DFT results

Task: estimate the PET-OMAD-S (machine-learned potential) result for STi [P-6m2] (-1% uniaxial strain along [0001]).
Answer: energy relative to the unstrained structure 1.182 meV per atom and stress along the uniaxial loading direction (positive for tension) -2.764 GPa

Q: What does GW (G0W0@PBE) give for SiGe [Ama2]?
A: The calculated smallest valence-to-conduction band gap at the same k-point is 0.935 eV.